Computed values

r2SCAN+U predicts that triclinic NiZnF4 [P-1, No. 2] (300 K) has a lattice thermal conductivity of 2.1 W/(m K), an isotopically pure lattice thermal conductivity of 2.1 W/(m K), a lattice thermal conductivity in 100 nm grains of 1.8 W/(m K), a lattice thermal diffusivity of 0.66 mm²/s, an isochoric heat capacity of 3.15 MJ/(m³ K) and a heat capacity weighted anharmonic linewidth percent of frequency of 6.3. DFT (r2SCAN) gives hexagonal Pt3FeO8 [P63mc, No. 186] (600 K) a lattice thermal conductivity of 8.5 W/(m K), an isotopically pure lattice thermal conductivity of 8.6 W/(m K), a lattice thermal conductivity in 100 nm grains of 5.2 W/(m K), a lattice thermal diffusivity of 2.6 mm²/s, an isochoric heat capacity of 3.25 MJ/(m³ K) and a heat capacity weighted anharmonic linewidth percent of frequency of 2.2. r2SCAN+U gives tetragonal AlFeCuO4 [P4122, No. 91] (600 K) a lattice thermal conductivity of 2.3 W/(m K), an isotopically pure lattice thermal conductivity of 2.3 W/(m K), a lattice thermal conductivity in 100 nm grains of 2.0 W/(m K), a lattice thermal diffusivity of 0.61 mm²/s, an isochoric heat capacity of 3.85 MJ/(m³ K) and a heat capacity weighted anharmonic linewidth percent of frequency of 7.2. r2SCAN+U predicts that trigonal Mn2NiO6 [P-31m, No. 162] (300 K) has a lattice thermal conductivity (a) of 17 W/(m K), a lattice thermal conductivity (b) of 17 W/(m K) and a lattice thermal conductivity (c) of 9.6 W/(m K). r2SCAN+U gives rhombohedral CoLa2Ba2Te2O12 [R-3, No. 148] (300 K) a lattice thermal conductivity of 2.5 W/(m K), an isotopically pure lattice thermal conductivity of 2.5 W/(m K), a lattice thermal conductivity in 100 nm grains of 1.9 W/(m K), a lattice thermal diffusivity of 1.0 mm²/s, an isochoric heat capacity of 2.39 MJ/(m³ K) and a heat capacity weighted anharmonic linewidth percent of frequency of 2.7. r2SCAN+rVV10 gives BaSm2S4 [Pnma] (at 300 K) a lattice thermal conductivity of 2.8 W/(m K), an isotopically pure lattice thermal conductivity of 2.8 W/(m K), a lattice thermal conductivity in 100 nm grains of 1.9 W/(m K), a lattice thermal diffusivity of 1.9 mm²/s, an isochoric heat capacity of 1.46 MJ/(m³ K) and a heat capacity weighted anharmonic linewidth percent of frequency of 1.8. DFT (r2SCAN) predicts that monoclinic GaCaBaF7 [P2/c, No. 13] (300 K) has a lattice thermal conductivity (a) of 1.4 W/(m K), a lattice thermal conductivity (b) of 1.3 W/(m K) and a lattice thermal conductivity (c) of 1.1 W/(m K). r2SCAN+rVV10 gives orthorhombic silicon disulfide (600 K) a lattice thermal conductivity of 5.6 W/(m K), an isotopically pure lattice thermal conductivity of 5.6 W/(m K), a lattice thermal conductivity in 100 nm grains of 4.7 W/(m K), a lattice thermal diffusivity of 3.5 mm²/s, an isochoric heat capacity of 1.60 MJ/(m³ K) and a heat capacity weighted anharmonic linewidth percent of frequency of 4.8.